DFT results

Zr4CN3 (R-3m), +4.5% shear strain between [0001] and [1-100] | r²SCAN | lowest optical phonon at the zone centre (negative if imaginary) 112.3 cm⁻¹
SnSi5 (Imm2) | PBEsol (remark: without LO-TO splitting) | highest zone-center phonon frequency 496 cm⁻¹
CoPtSi4 (P4/mmm) | LDA | theoretical band gap 0.00 eV
Ca2CdTe3 (P-3m1) | LDA | lowest optical phonon at the zone centre (negative if imaginary) 63.85 cm⁻¹